{"formula": "tetragonal Pt₃CuAl₂", "sg": "P4/mmm", "case": "(110) face, slab thickness = 8.0 Å", "xc": "DFT-LDA", "density of states within about 0.2 eV of the Fermi energy [states/eV per atom]": 0.390}
{"formula": "rhombohedral Cs₂K₂HgSb₂", "sg": "R3̄m", "xc": "HSE", "calculated largest gap near EF [eV]": 1.330, "calculated electronic gap between occupied and empty levels [eV]": 1.330}
{"formula": "cubic BaSrUCoO₆", "sg": "F4̄3m", "xc": "r²SCAN", "heat of formation [eV atom⁻¹]": -2.88}
{"formula": "rhombohedral BeZn₃S₂Se₂", "sg": "R3m", "case": "(112̄0) face, slab thickness = 3.8 Å", "xc": "r2SCAN+D3(BJ)-ATM", "surface energy [J/m²]": 0.48}
{"formula": "cubic MgYCu₂", "sg": "Fm3̄m", "xc": "PET-OMat-S (machine-learned potential)", "heat of formation [eV atom⁻¹]": -0.20}
{"formula": "monoclinic ordered Ba₀.₂Sr₀.₈O", "sg": "C2/m", "case": "(010) face, slab thickness = 5.5 Å", "xc": "HISS", "calculated energy gap [eV]": 2.63}
{"formula": "tetragonal ErNi₂P₂", "sg": "I4/mmm", "xc": "GGA-PBEsol", "a-axis length [Å]": 3.809, "c-axis lattice parameter [Å]": 9.303}
{"formula": "Sc4PdIn3", "sg": "P4/mmm", "case": "(110) surface, 9.3 Å film", "xc": "GGA-PBEsol", "work function φ [eV]": 3.82}
{"formula": "rhombohedral Sc₂Pd₃Sn₂", "sg": "R3m", "case": "(112̄0) face, slab thickness = 4.5 Å", "xc": "r²SCAN", "surface energy [J/m²]": 1.22}
{"formula": "orthorhombic La₂Pd₃TiSn₄", "sg": "C222", "case": "In_Sn center (site 2 of 3), 1 out of 12", "xc": "GGA-PBEsol", "substitution energy E_sub [eV]": 0.22}
{"formula": "LaRhPdP₂", "case": "(100) slab, about 8 Å thick, orientation given in the ordered crystal's axes, with yttrium in place of the outermost lanthanum", "xc": "r²SCAN", "work function φ [eV]": 4.42}
{"formula": "orthorhombic Nb₈Fe", "sg": "Fmmm", "case": "(001) face, slab thickness = 6.8 Å", "xc": "HSE", "work function φ [eV]": 4.68}
{"formula": "cubic RhNiCuGa", "sg": "F4̄3m", "case": "(110) face, slab thickness = 6.1 Å", "xc": "r²SCAN", "work function φ [eV]": 4.89}
{"formula": "rhombohedral MgSnIn₄S₈", "sg": "R3m", "case": "Pb_In center (6-fold site), 1 out of 8", "xc": "r²SCAN", "a-axis length [Å]": 7.848, "c-axis lattice parameter [Å]": 18.93, "⟨dNN⟩ (dopant site, 6-fold coordination) [Å]": 2.864, "volumetric strain based on volume per atom [%]": 1.210}
{"formula": "monoclinic WPt₂Ni₂", "sg": "C2/m", "xc": "BEEF-vdW", "calculated energy gap [eV]": 0.00}
{"formula": "monoclinic Bi₂Sb₂S₃Te₃", "sg": "Pm", "case": "free-standing 2D crystal, 2 layers thick", "xc": "r2SCAN+D3(BJ)", "conduction-band effective mass [m0]": 0.15}
{"formula": "hexagonal Mg₂Si", "sg": "P6̄2m", "xc": "rev-vdW-DF2", "density of states within about 0.2 eV of the Fermi energy [states/eV per atom]": 0.238}
{"formula": "rhombohedral CoPdGe₂Si₂", "sg": "R3m", "case": "(112̄0) face, slab thickness = 4.0 Å", "xc": "r²SCAN", "surface energy [J/m²]": 1.12}
{"formula": "tetragonal MgTiZn₆", "sg": "P4/mmm", "case": "Mg_Ti× center, 32-atom simulation cell", "xc": "HSE", "density of states within about 0.4 eV of the Fermi energy [states/eV per atom]": 0.357}
{"formula": "orthorhombic Li₂ZnGeS₄", "sg": "Fmm2", "xc": "r²SCAN", "remark": "doubtful", "orientationally averaged effective hole mass (harmonic average) [m0]": 1.377}
{"formula": "monoclinic ordered Cd₀.₅Hg₀.₅Se", "sg": "Cm", "case": "(010) face, slab thickness = 8.7 Å", "xc": "GGA-PBEsol", "ionization potential [eV]": 5.49}
{"formula": "MgAgCl3", "sg": "P-31m", "case": "(10-10) surface, 17.0 Å film", "xc": "PET-OMat-S (machine-learned potential)", "surface energy [J/m²]": 0.17}
{"formula": "tetragonal GeSiC", "sg": "I4₁md", "case": "(110) face, slab thickness = 5.9 Å", "xc": "mBEEF", "remark": "doubtful: it includes the strain energy of another functional's geometry", "surface energy [J/m²]": 1.82}
{"formula": "K2AgAuC4", "sg": "Pmmm", "xc": "rMS-RPBEl", "conduction-band effective mass [m0]": 0.36}
{"formula": "orthorhombic CsBeBr₃", "sg": "Cmc2₁", "case": "S_Br center (next to 2 Be), 1 out of 18", "xc": "GGA-PBEsol", "substitution energy E_sub [eV]": 2.05}
{"formula": "monoclinic Pb₂PdCl₆", "sg": "P2₁/c", "case": "(001) face, slab thickness = 8.1 Å", "xc": "GGA-PBEsol", "CBM depth below vacuum [eV]": 4.75}
{"formula": "monoclinic InBiS", "sg": "C2/m", "case": "free-standing 2D crystal, 2 layers thick", "xc": "HSE06+D3", "ionization potential [eV]": 5.07}
{"formula": "tetragonal Ta₄Mo₅", "sg": "I4/mmm", "case": "(110) face, slab thickness = 13.6 Å", "xc": "rev-vdW-DF2", "remark": "doubtful: it includes the strain energy of another functional's geometry", "surface energy [J/m²]": 2.98}
{"formula": "RbAg₂Cl₃", "case": "(010) slab, about 8 Å thick, orientation given in the ordered crystal's axes, with copper in place of the outermost silver", "xc": "HSE", "CBM depth below vacuum [eV]": 3.07}
{"formula": "tetragonal ordered NbW₀.₅Mo₀.₅", "sg": "P4/mmm", "case": "V_Mo× center, 32-atom simulation cell", "xc": "HSE", "density of states within about 0.4 eV of the Fermi energy [states/eV per atom]": 0.620}
{"formula": "tetragonal AgGaTe₂", "sg": "I4̄2d", "case": "Re_Ga center, 1 out of 8", "xc": "GGA-PBEsol", "substitution energy E_sub [eV]": 3.41}
{"formula": "Ag7Al", "sg": "Pmmm", "case": "Au substituting for Ag (site 3 of 4), 1 in 28", "xc": "r²SCAN", "density of states within about 0.4 eV of the Fermi energy [states/eV per atom]": 0.260}